First-principles data

trigonal Hf1 Nb1 S6 Sn1 (space group P312, no. 149), ultrathin sheet, 1L | rev-vdW-DF2 | cleaving energy 0.3 J m-2
orthorhombic Ba2 Cu1 F6 (space group Cmce, no. 64), neutral vacant F site (3-fold site), 36 atoms per supercell, pure elements as reference | r2SCAN+rVV10 (remark: doubtful: it includes the strain energy of another functional's geometry) | defect formation energy 4.2 eV
Pd5Cu4 (space group I4/mmm), neutral O interstitial, 27-atom cell, Cu-rich | PBEsol (remark: doubtful) | defect formation energy 0.3 eV
orthorhombic Bi2 Ga1 Hf2 Ta1 Zr3 (space group Amm2, no. 38) | LDA | formation energy from the elements -0.3 eV atom⁻¹
Mn2GeI6 (space group P-31m), sheet, 2 layers | SCAN+rVV10 (remark: not the ground state) | electron affinity 3.5 eV
monoclinic Ag3 Sn4 (space group C2/m, no. 12) | PBEsol | lowest zone-center optical phonon frequency (negative if imaginary) 46.36 cm⁻¹
cubic Fe3 Ge1 (space group Pm-3m, no. 221), Re replacing Fe, 1-in-24 replacement | r²SCAN | near-Fermi-level density of states (DOS, window half-width ≈ 0.4 eV) 0.472 states/eV per atom | spin polarisation in the vicinity of the Fermi level -11.42 % | total spin moment per cell 59.88 Bohr magnetons | maximum atom-resolved spin moment 2.800 Bohr magnetons
monoclinic Sn5 Te6 (space group C2/m, no. 12) | rVV10 | near-Fermi-level density of states (DOS, window half-width ≈ 0.4 eV) 0.529 states/eV per atom
SnSiGe2 (space group P3m1), Bi substituting for Ge (site 2 of 8), 1 in 24 | r²SCAN | substitutional energy 1.3 eV
monoclinic As1 Ca1 Zn1 (space group C2/m, no. 12), (010) surface, slab thickness = 8.4 Å | LDA | E_vac − E_VBM 3.5 eV
rhombohedral Au5 Sn1 (space group R32, no. 155), Ir replacing Au (next to 10 Au and 2 Sn), 1-in-20 replacement | r²SCAN (remark: doubtful) | substitutional energy 1.0 eV
triclinic N7 Ti3 Zr4 (space group P-1, no. 2), Bi replacing Ti (site 2 of 2), 1-in-6 replacement | LDA | near-Fermi-level density of states (DOS, window half-width ≈ 0.4 eV) 0.367 states/eV per atom